Calculated properties

L12 Fe3Ni in Pm-3m
functional: DFT (PBEsol)
mass density: 8.889 g/cm³
average nearest-neighbor distance: 2.463 angstrom
unit-cell edge length a: 3.483 angstrom
mean Ni–neighbor distance (12 nearest neighbors): 2.463 angstrom
mean Fe–neighbor distance (12 nearest neighbors): 2.463 angstrom

YGa3O6 in R3
functional: DFT (PBEsol)
remark: doubtful: it includes the strain energy of another functional's geometry
enthalpy of formation: -2.33 eV/atom

AsNbS4 in Cm, sheet, number of layers: 1
functional: PBE+D3(BJ)
remark: doubtful
D(E) averaged from about 0.2 eV below to about 0.2 eV above EF: 0.128 states/eV per atom

hexagonal GeO2, (0001) slab, slab thickness = 9.6 Å
functional: PBE0@PBE
ionization potential (IP): 10.05 eV

Ge3Si2C in P3m1, (11-20) slab, slab thickness = 3.7 Å
functional: PBE+D3(BJ)
conduction band minimum below the vacuum level: 4.24 eV

Co3Pd2, (001) film, about 8 Å thick ({210} on the underlying cubic axes), with Cu for the outermost Pd
functional: DFT (PBEsol)
net magnetic moment μ: 1.11 μB/atom

BaH2GeO4 in I-42d
functional: r2SCAN meta-GGA
remark: doubtful
hole conductivity effective mass (directional harmonic mean): 4.633 m_0

alpha-W, (110) slab, slab thickness = 8.9 Å
functional: SCAN
D(E) averaged from about 0.2 eV below to about 0.2 eV above EF: 0.684 states/eV per atom

MoPI in P63mc, sheet, 2 layers
functional: DFT-LDA
D(E) averaged from about 0.2 eV below to about 0.2 eV above EF: 0.486 states/eV per atom

intermetallic Pt7Au in Fm-3m, point defect Ni_Pt (next to 12 Pt), site fraction 1/28
functional: r2SCAN meta-GGA
D(E) averaged from about 0.4 eV below to about 0.4 eV above EF: 1.159 states/eV per atom
spin polarisation in the vicinity of the Fermi level: -9.54 %
largest local spin magnetic moment μ_spin: 1.111 μB

γ-Si3N4 in Fd-3m, Ge substituting for Si (4-fold site), 1 in 12
functional: DFT (PBE)
energy of substitution: 2.09 eV

ordered Cd0.2Zn0.8S0.8Se0.2 in R3m
functional: DFT (PBEsol)
enthalpy of formation: -0.73 eV/atom

MoNiP (molybdenum nickel phosphide) in P-62m, neutral point defect V_P (3-fold site), 27 atoms per supercell
functional: DFT (PBE)
D(E) averaged from about 0.4 eV below to about 0.4 eV above EF: 0.643 states/eV per atom

AuGaTe2 in P3m1, (11-20) surface, 8.8 Å film
functional: optB88-vdW
ionization potential (IP): 5.14 eV

BaPbZr2O6 in Pmm2
functional: revPBE
enthalpy of formation: -2.91 eV/atom

TiPtSi2 (titanium platinum silicide) in Pmn2_1, (100) slab, slab thickness = 5.3 Å
functional: DFT (PBEsol)
workfunction: 4.51 eV

orthorhombic RuTe2, point defect Fe_Ru, site fraction 1/8
functional: DFT (PBE)
remark: doubtful
unit-cell edge length a: 5.337 angstrom
lattice parameter b: 6.440 angstrom
c-axis lattice parameter: 4.043 angstrom
⟨d⟩ from the doped site to its 6 NNs: 2.596 angstrom
atomic volume change ΔΩ/Ω0: -1.045 %

InGaZnO4 in R3m
functional: r2SCAN+D3(BJ)
volume: 11.6 Å^3/atom

Ge2Si in C2/c, (001) slab, 12.9 Å slab, dangling bonds saturated with H
functional: HSE06@PBE
computed band gap: 1.47 eV

Ge3Si3N8 in Cc
functional: SevenNet-0 (machine-learned potential)
enthalpy of formation: -0.62 eV/atom

ordered W0.5Mo0.5 in Cmmm, (100) slab, slab thickness = 7.9 Å
functional: PET-OMAD-S (machine-learned potential)
surface energy γ: 3.98 J/m²

ordered WS0.25Se1.75 in Pm, neutral point defect V_W (site 2 of 4), relative to the pure elements, supercell of 24 atoms
functional: r2SCAN+rVV10
formation enthalpy: 4.98 eV

Pb3Cd3SeS2Te3 in Cm
functional: DFT (PBE)
volume: 28.2 Å^3/atom

Sn3S2Se4 in C2/m, sheet, 2 layers
functional: HSE06@PBE
conduction band minimum below the vacuum level: 5.09 eV